DFT results

Q: What does r2SCAN+rVV10 give for TlCl3 (space group C2/m, #12)?
A: The hole DOS mass mdh is 14 m0, the effective density of states in the valence band at room temperature is 1.3e+21 cm^-3 and the energy spacing of the two uppermost valence bands is 0.00 eV.

Q: What does r2SCAN meta-GGA give for Sr2Pt6GeSi (space group C2/m, #12)?
A: The average Bader volume of Sr is 18.5 Å^3, the average Bader volume of Pt is 23.9 Å^3, the average Bader volume of Ge is 14.9 Å^3 and the average Bader volume of Si is 10.0 Å^3.

Task: estimate the r2SCAN+rVV10 result for Tl3ThNp2Te6 (space group C2/m, #12).
Answer: absolute value of the spin moment μS at the Th site (SOC included) 0.17 Bohr magnetons and absolute value of the spin moment μS at the Np site (SOC included) 3.80 Bohr magnetons

Q: What does r2SCAN meta-GGA give for Zr6SnBi2 (space group P-62m, #189)?
A: The DOS at the Fermi level (SOC included) is 0.28 per eV per atom.

Q: What does r2SCAN meta-GGA give for Mg16PtZn12 (space group Cm, #8)?
A: The E_f is -0.15 eV/atom.

Q: What does r2SCAN+rVV10 give for BaSnSb (space group P4/nmm, #129)?
A: The maximum ρλ over the transport axes is 38.5 ×10⁻¹⁶ Ω m².

Q: What does r2SCAN meta-GGA give for ZrCo2Cu (space group P4/mmm)?
A: The shear modulus of elasticity is 88.3 GPa, the Young's modulus E is 226 GPa, the Poisson's ratio is 0.28, the calculated density is 8.67 g/cc, the bulk modulus is 169 GPa and the universal elastic anisotropy index is 0.44.

Task: estimate the r2SCAN+rVV10 result for TlBa3I2 (space group Immm, #71).
Answer: EFG tensor eigenvalue Vzz for Tl 37.8 ×10²¹ V/m², EFG asymmetry parameter η at the Tl site 0.05, EFG tensor eigenvalue Vzz for I 2.19 ×10²¹ V/m², EFG asymmetry parameter η at the I site 0.14, I NQCC (absolute value) 36.5 MHz and highest zero-field quadrupole resonance frequency of the I nuclei 10.9 MHz